Formula	Symmetry	System	Functional	Remark	Result	measured
CuNbO3	P2_1/c	(001) biaxial strain, ε∥ = +2%, ε⊥ = 0	HLE16	-	calculated band-gap energy 1.0 eV	unstrained CuNbO3 (C2/m): band gap = 2.0 eV (approximate value)
Ca2Pd2Sn3Pb	Cm	-	v2-sregTM	-	density of states within about 0.2 eV of the Fermi energy 0.374 states/eV per atom	-
Sr2ReRhO6	R-3	-	DFT (PBEsol)	doubtful	E_f -2.0 eV per atom	-
Hg3Zn2CdS3Se3	Cm	-	MACE-MPA-0 (machine-learned potential)	without LO-TO splitting	highest optical phonon frequency at Γ 265 cm-1	-
MnPt2Pd8	C2/m	ferromagnetically ordered	DFT (PBEsol)	-	magnetization M 0.4 μ_B/atom	-
C8H6Br4	P-1	at 8 GPa	rVV10	-	calculated band-gap energy 2.3 eV	-
TiPdSi	Pnma	-	DFT (r2SCAN)	-	G_VRH 94.00 GPa; isotropic Young's modulus in the Voigt–Reuss–Hill (VRH) scheme 239.8 GPa; VRH Poisson's ratio 0.276; isotropic aggregate VP 6.648 km s⁻¹; shear sound speed (polycrystalline) 3.699 km s⁻¹; Debye temperature from elastic constants 500.7 K	-
Sr2IrO4	I4/mmm	-	MACE-MPA-0 (machine-learned potential)	-	E_f -2.1 eV per atom	-